B2GP-PLYP-D3(BJ)//ωB97X-D3(BJ) run on gas-phase electron-impact dissociative ionization Cr(PF₃)₂ + e⁻ → PF₃⁺ + Cr(PF₃) + 2e⁻ (remark: not checked against measurements; spin-contaminated) finished: thermochemical threshold at 0 K = 11.49 eV
LDA run on uncharged 180° domain wall in an SnS-type monolayer of SnS, at +4% strain along the armchair axis with the other axis held, started between two rows, two walls per 10 cells (remark: not checked against measurements; the wall may be at a saddle, and functionals differ widely) finished: domain wall energy (negative if stripe domains are favored) = 19.85 meV/Å, wall width (from the steepest gradient between rows) = 9.8 Å, maximum polar displacement between domain walls normalized to the single-domain value = 0.93